DFT results

Q: What does GGA-PBEsol give for the Ni$_\text{La}^{0}$ defect in La$_{2}$Ni$_{3}$AuAs$_{4}$ in No. 115 (30-atom simulation cell)?
A: The DOS within ~0.4 eV of E$_{F}$ is 0.473 states/eV per atom.

Task: estimate the HSE result for the Bi$_\text{Pd}^{0}$ defect (site 7 of 7) in Pd$_{14}$CuBi in No. 38 (32-atom simulation cell, with respect to the elemental phases) (remark: doubtful: it includes the strain energy of another functional's geometry).
Answer: E$_{form}$ -1.4 eV

Q: What does SG4 give for the (1 0 0) facet of InBiS$_{2}$ in No. 11 (slab thickness = 12.5 Å) (remark: doubtful: it includes the strain energy of another functional's geometry)?
A: The γ$_{surf}$ is 0.2 J/m².

Task: estimate the r²SCAN result for CrMoFe$_{8}$Rh$_{2}$ in No. 115 (remark: doubtful).
Answer: DOS within ~0.4 eV of E$_{F}$ 0.829 states/eV per atom, spin polarisation in the vicinity of the Fermi level -14.63 %, maximum site-projected spin moment 3.259 Bohr magnetons and mixing energy relative to CrFe$_{4}$Rh and MoFe$_{4}$Rh in the F-43m structure -0.525 meV atom⁻¹

Q: What does GGA-PBEsol give for ordered PbS$_{0.8}$Te$_{0.2}$ in No. 71?
A: The modulus of rigidity (Hill average) is 24.32 GPa, the E$_{VRH}$ is 63.62 GPa, the ν$_{VRH}$ is 0.308, the v$_{L}$ (polycrystal) is 3.336 km s⁻¹, the v$_{t}$ (polycrystal) is 1.758 km s⁻¹ and the Debye temperature from elastic wave velocities is 194.4 K.

Q: What does TM give for the Vac$_\text{Hf}^{0}$ defect (site 2 of 2) in Hf$_{4}$NbC$_{5}$ in No. 12 (30-atom simulation cell)?
A: The DOS within ~0.4 eV of E$_{F}$ is 0.240 states/eV per atom.

Q: What does GGA-PBEsol give for a neutral Sn vacancy (site 4 of 5) in Au4AgCu2Sn5 in P3m1 (36-atom cell, from the pure elements) (remark: doubtful)?
A: The E$_{form}$ is 1.3 eV.

Task: estimate the r²SCAN result for the (1 1 0) facet of ScHfRhCo in No. 216 (slab thickness = 8.9 Å).
Answer: γ$_{surf}$ 1.9 J/m²

Q: What does HSE06+D3(BJ) give for the Br$_\text{S}$ defect (3-fold site) in Sb$_{2}$STe$_{2}$ in No. 8 (1/6 substitution) (remark: doubtful)?
A: The net magnetic moment of the simulation cell (spin only) is 0.000 Bohr magnetons and the maximum site-projected spin moment is 0.000 Bohr magnetons.

Task: estimate the GGA-PBEsol result for PdAuSn in I4mm.
Answer: E$_{form}$ -0.3 eV per atom

Q: What does GGA-PBEsol give for Ca3STe2 in P63/mmc?
A: The elastic constant C$_{13}$ is 27.31 GPa, the elastic constant C$_{33}$ is 89.97 GPa, the elastic constant C$_{44}$ is 24.91 GPa, the ν$_{VRH}$ is 0.264, the v$_{L}$ (polycrystal) is 4.446 km s⁻¹ and the v$_{t}$ (polycrystal) is 2.517 km s⁻¹.

Task: estimate the r²SCAN result for the Hg$_\text{Ga}$ defect in BaRh$_{2}$GaAs in No. 107 (1/5 substitution).
Answer: cell length a 4.224 Å, unit-cell parameter c 12.07 Å, ⟨d⟩ from the doped site to its 4 NNs 2.732 Å and per-atom volume change ΔV/V$_{0}$ 0.856 %

Task: estimate the HSE result for Cu substituting for Co in CoPt7 in Fm-3m (1 in 4).
Answer: DOS within ~0.4 eV of E$_{F}$ 0.612 states/eV per atom, spin polarisation in the vicinity of the Fermi level -25.61 % and maximum site-projected spin moment 2.537 Bohr magnetons

Task: estimate the r2SCAN+D3(BJ)-ATM result for the (10-10) facet of Ir$_{2}$B$_{3}$ in No. 194 (slab thickness = 8.0 Å).
Answer: work function Φ 5.2 eV

Task: estimate the HSE result for a film, in (001) orientation, of Pb$_{2}$O$_{3}$ (around 9 angstroms thick, outermost lead swapped out for silicon).
Answer: CBM depth below vacuum 5.4 eV

Q: What does r²SCAN give for the Bi$_\text{Zr}$ defect (next to 3 C and 3 N) in Hf$_{5}$Zr$_{2}$C$_{3}$N$_{4}$ in No. 8 (1/6 substitution)?
A: The cell length a is 5.656 Å, the unit-cell edge length b is 3.265 Å, the unit-cell parameter c is 18.80 Å, the ⟨d⟩ from the doped site to its 6 NNs is 2.455 Å and the per-atom volume change ΔV/V$_{0}$ is 1.626 %.

Q: What does HSE give for the Hf$_\text{Ti}$ defect in Ti$_{3}$Zn$_{3}$N in No. 227 (1/12 substitution)?
A: The ΔE$_{sub}$ is 0.2 eV.

Q: What does LDA give for Zr substituting for Hf in Ti2HfCN2 in P-3m1 (25% Zr)?
A: The DOS within ~0.4 eV of E$_{F}$ is 0.340 states/eV per atom.

Task: estimate the HSE result for a neutral Te vacancy (next to 2 Hf and 1 Ti) in a sheet of Hf2ZrTiTe8 (36-atom cell, from the pure elements) (remark: doubtful: it includes the strain energy of another functional's geometry).
Answer: E$_{form}$ 2.4 eV

Q: What does r2SCAN+D3(BJ)-ATM give for the Vac$_\text{Y}^{0}$ defect in KYRuH$_{6}$ in No. 216 (72-atom simulation cell)?
A: The net magnetic moment of the simulation cell (spin only) is 3 Bohr magnetons and the maximum site-projected spin moment is 0.364 Bohr magnetons.

Task: estimate the HSE result for the Te$_\text{Cd}^{0}$ defect (site 2 of 3) in Cd$_{5}$ZnSe$_{5}$Te in No. 143 (36-atom simulation cell, with respect to the elemental phases) (remark: doubtful: it includes the strain energy of another functional's geometry).
Answer: E$_{form}$ 3.2 eV

Task: estimate the HSE result for the (1 0 0) facet of RbNa$_{2}$TaSe$_{4}$ in No. 121 (slab thickness = 7.5 Å).
Answer: γ$_{surf}$ 0.1 J/m²

Task: estimate the BEEF-vdW result for a neutral Fe vacancy in YFe2BSi in I4mm (25-atom cell, from the pure elements) (remark: doubtful: it includes the strain energy of another functional's geometry).
Answer: E$_{form}$ 2.1 eV

Q: What does BEEF-vdW give for the Sb$_\text{As}$ defect (site 1 of 3) in ordered MoAs$_{0.75}$P$_{0.25}$ in No. 6 (1/12 substitution)?
A: The DOS within ~0.4 eV of E$_{F}$ is 0.661 states/eV per atom.